ωB97X-D3(BJ) run on gaseous FeBr(CO)4⁻, singlet, anion of: bromotetracarbonyliron finished: Fe-Br distance = 2.492 Å, shortest Fe-C distance (center to ligand) = 1.747 Å, longest Fe-C distance (center to ligand) = 1.795 Å, smallest Br-Fe-C angle = 87 degrees, largest Br-Fe-C angle = 180 degrees, smallest C-Fe-C angle = 93 degrees